At the r2SCAN level, SrHf<sub>12</sub>S<sub>8</sub> [P2/m] shows a formation energy from the elements of -1.32 eV per atom.

According to r2SCAN, Mn<sub>2</sub>Au<sub>2</sub>OS<sub>3</sub> [P-6m2] has a V/N of 17.7 Å3/atom.

According to r2SCAN, the (121) surface of YPt<sub>2</sub>Cu<sub>7</sub>Au<sub>3</sub> [Imm2] has a specific surface energy of 1.45 J/m2.

According to r²SCAN+rVV10, CuNbMo<sub>2</sub>Se<sub>6</sub> [Pm] has a proportion of the equilibrium particle surface occupied by the dominant facet type of 66 %.

According to r2SCAN, RuNb<sub>38</sub>O<sub>39</sub> [Pmmm] has a magnetization M of 0.00 μ_B/atom.

At the r²SCAN+rVV10 level, Cs<sub>3</sub>BiSe<sub>4</sub> [P2<sub>1</sub>/c] shows a ρ of 4.98 g cm⁻³, an energy relative to competing phases of 33 meV per atom and a cohesive energy E<sub>c</sub> of 2.98 eV per atom.

According to r²SCAN+rVV10, PbBiCuO2Te [P4/nmm] has a V/N of 19.4 Å3/atom.

At the r2SCAN level, the (10-1) surface of Cs<sub>15</sub>LiPd<sub>8</sub>I<sub>16</sub>Cl<sub>32</sub> [Cm] shows a specific surface energy of 0.10 J/m2.